Computed values

trigonal BaSr$_{2}$Hf$_{3}$O$_{9}$ in P-3m1 by LAK → harmonic average of the effective mass of holes over crystal directions 1.264 m_0
trigonal Hg$_{6}$SSe$_{4}$Te in P3m1 by Stillinger-Weber (force field) → volume per atom 28.4 Å³/atom
VReS3Se in P3m1 by PBE+D3(BJ) → crystallographic density D$_{x}$ 6.592 g/cm^3, mean nearest-neighbor separation 2.386 Å, unit cell dimension a 3.206 Å, c-axis length 11.66 Å, average distance from the V site to its 6 nearest neighbors 2.405 Å
Ge3BiGaTe6 in R3m, +1.2% biaxial strain in the (0001) plane by vdW-DF-cx (remark: doubtful: the average over energy may be far from the value at the Fermi level itself, and can even change the other way) → N(E) within ~0.4 eV of E$_{F}$ 0.367 states/eV per atom